an MFM capacitor at V = 0 (film: Pca21 Hf0.5Zr0.5O2 (001), both electrodes: W (110)) (8 cation planes thick, ordered alloy, bcc W strained to fit the film, abrupt single-domain model, polarization counted from cubic fluorite, with Y in place of all the outermost cations and 1/2 O removed for each outermost cation at its top interface, polarized away from the top interface, at the interface that the polarization points away from) was studied in r2SCAN+rVV10 (remark: not checked against measurements; the film reconstructed here), where its distance along the interface normal from the film's last cations to the 1st electrode layer equals 3.01 Å, its vertical buckling in the electrode's terminating layer at the interface equals 0.39 Å, its electrode Bader charge (half nearest the interface) equals 1.49 e/nm², its mean Bader charge on the outermost oxygen atoms of the film equals -1.27 e and its largest outward offset of the film's O from its terminal cation layer equals 1.70 Å.
Within PBE0-D3(BJ)//ωB97X-D3(BJ), the gas-phase dissociation Mg(OAc)2 → Mg(OAc) + OAc (remark: not checked against measurements) is found to have a BDE(0 K) of 5.27 eV.
an O vacancy holding one H in amorphous In-Ga oxide (In:Ga = 3:1) (charge +1, H coordinated by 2 In (1.97 Å, 2.00 Å), nearest-neighbour O of H at 2.77 Å) was studied in DFT (r2SCAN) (remark: a learned potential made the glass; this method's wavenumbers just missed their lab check), where its ω_max of H (harmonic) equals 1235 cm^-1 and its net charge on H by Bader partitioning equals -0.50 e.
the gas-phase reaction Si(NHtBu)(NMe2)3 → Si(NH2)(NMe2)3 + Me2C=CH2 was studied in PBE0-D3(BJ) (remark: not checked against measurements), where its one-step activation enthalpy at 298 K equals 285.9 kJ/mol and its entropy of activation at 298 K and 1 bar (one step) equals 1 J/(mol K).
an isolated neutral Mo–Ru atom pair (zero of energy at infinitely separated atoms, lowest electronic state obtained) was studied in scalar-relativistic Hartree-Fock (remark: not checked against measurements), where its interaction energy at a separation of 0.7 Å equals 902.6 eV, its interaction energy at a separation of 0.8 Å equals 531.8 eV, its interaction energy at a separation of 0.9 Å equals 311.0 eV, its interaction energy at a separation of 1 Å equals 184.6 eV, its interaction energy at a separation of 1.1 Å equals 111.6 eV and its interaction energy at a separation of 1.2 Å equals 67.91 eV.
Within HISS, zinc at an interstitial site (Zn_i) in zincblende SiGe (ordered-alloy cell, N↑ − N↓ equivalent to 0 μB with defect charge +2 and 1 μB with defect charge +1) (remark: such values missed their lab check) is found to have an emission FWHM at 0 K for electron capture in charge state +2 of 0.05 eV and a spectral width of the emission at T = 0 K (h⁺ capture, initial q = +1) of 0.05 eV.
Within PBEsol (partly with r2SCAN force constants) + T-matrix and Boltzmann transport, hafnium-site yttrium (Y_Hf) in baddeleyite-type hafnium(IV) oxide (defects of charge -1 at 1 x 10^20 /cm^3, no scattering by free electrons or holes, axis convention c > b > a) (remark: the same calculation in r2SCAN missed its lab check on dopants that give free carriers; the defect's scattering is probably a little low; the host's anharmonic force constants fit less well than usual) is found to have a κ_ph (∥ a, 300 K) of 12.3 W m-1 K-1, a κ_ph (∥ b, T = 300 K) of 14.1 W m-1 K-1 and a lattice thermal conductivity perpendicular to the ab plane at 300 K of 10.6 W m-1 K-1.
A C atom (bonded to O and Ru, and to 3 Ru of the surface; one of 2 alike) of intact adsorbed RuCpEt(CO)2 on bare Ru(0001) (coverage 0.99 per nm²) was studied in PBEsol ΔSCF on r2SCAN+rVV10 geometries (remark: its lab check passed, but had no case like this; at best metastable, as a reacted form is lower), where its BE(C 1s) relative to the Fermi edge with single-line experimental calibration equals 285.52 eV.
gaseous GeH3(NiPr2) (name: (diisopropylamino)germane) was studied in binary-encounter-Bethe (BEB) theory on Hartree-Fock orbitals with an ωB97M-V threshold (remark: not checked against measurements), where its electron collisional ionisation rate coefficient in a Maxwellian plasma with kT_e = 2 eV equals 6.1e-16 m³/s, its electron collisional ionisation rate coefficient in a Maxwellian plasma with kT_e = 3 eV equals 4.3e-15 m³/s, its electron collisional ionisation rate coefficient in a Maxwellian plasma with kT_e = 5 eV equals 2.8e-14 m³/s and its electron collisional ionisation rate coefficient in a Maxwellian plasma with kT_e = 10 eV equals 1.5e-13 m³/s.
Within LAK on r2SCAN geometries, P-doped SiGe (F-43m, 2.2×10²⁰ cm⁻³, 0.926% of Si sites substituted) (chemically ordered alloy, periodic neutral impurities, r2SCAN lattice of the undoped host, spin-orbit coupling neglected) (remark: not checked against measurements) is found to have a theoretical band gap of the pristine host of 1.112 eV.
the N2 interstitial in amorphous Ga-Zn oxide with a cation ratio of Ga:Zn = 1:1 (0 charge state, N2 molecule, neither N coordinated to a metal cation) was studied in DFT (r2SCAN) (remark: a learned potential made the glass), where its internuclear separation of the bonded N–N pair equals 1.095 Å, its ω_max of the defect (harmonic, host fixed) equals 2379 cm^-1 and its average Bader charge of those N atoms equals -0.04 e.
gaseous TeOBr2 (name: dibromooxotellurium) was studied in PBE0-D3(BJ)//ωB97X-D3(BJ) (remark: not checked against measurements), where its ionisation energy (vertical) equals 10.10 eV, its AIE equals 9.86 eV, its vertical first electron affinity equals 1.28 eV, its adiabatic EA equals 2.87 eV and its vertical electron detachment energy of the anion equals 4.09 eV.
the gas-phase dissociation InH2(OMe) → InH(OMe) + H was studied in ωB97M-V//ωB97X-D3(BJ) (remark: not checked against measurements), where its BDE(0 K) equals 2.99 eV.
the BN* ⟶ B* + N* dissociation on the Si-terminated (111) facet of TiSi2 (C54 phase) was studied in optB88-vdW//rev-vdW-DF2 (remark: not checked against measurements; the surface itself rearranges), where its reaction energy E_rxn, non-interacting separate adsorbates equals -0.16 eV.
Within B2GP-PLYP-D3(BJ)//ωB97X-D3(BJ), O-atom loss on electron ionization of gaseous ReO2Cl (products: ReOCl⁺ + O + 2 e⁻) (remark: not checked against measurements) is found to have a thermochemical threshold at 0 K of 16.08 eV.
Within DD-PBE0 + transition-state theory with r2SCAN prefactors, oxygen vacancy in amorphous In–Ga–Zn–O (In:Ga:Zn = 4:2:3) (sample mean) (remark: a learned potential made the glass; not checked against measurements) is found to have an E_a of defect diffusion in charge state +2, 100–400 °C of 1.42 eV.